DFT-r2SCAN gives HfLiKF6 in P-31c, trigonal a volume per atom of 15.8 Å³/atom.

r²SCAN+rVV10 gives C11H11NO2 in P21/m a volume per atom of 8.9 Å³/atom.